Simulation summary

WTa2Ge6 (C222, No. 21); DFT-PBEsol; bulk modulus K: 173 GPa
SrPt2Ag3 (P6/mmm); SevenNet-l3i5 (machine-learned potential); bulk modulus K: 86 GPa
Al3Sc2Ge (R-3m, No. 166); MACE-MPA-0 (machine-learned potential); bulk modulus K: 95 GPa
GaAgGe5 (P4/mmm, No. 123); DFT-PBEsol; bulk modulus K: 75 GPa
AgBa2AsO6 (I4/m, No. 87); DFT-PBEsol; bulk modulus K: 113 GPa
Ag2HPS4 (P1, No. 1); PET-MAD-S 1.6 (machine-learned potential); bulk modulus K: 24 GPa
MnCoRhTa (I-4m2, No. 119); MACE-MPA-0 (machine-learned potential); bulk modulus K: 170 GPa
Cd2Zn2TeS3 (Cm); DFT-PBEsol; bulk modulus K: 61 GPa
Al5P4Sb (R3m, No. 160); DFT-PBEsol; bulk modulus K: 77 GPa
Pb3SiO6 (R-3, No. 148); DFT-PBEsol; bulk modulus K: 133 GPa
Mo4GeSn3 (P-6m2, No. 187); DFT-PBEsol; bulk modulus K: 164 GPa
N2IBrCl2 (P-1, No. 2); PET-OMat-S+D3(BJ) (machine-learned potential); bulk modulus K: 5 GPa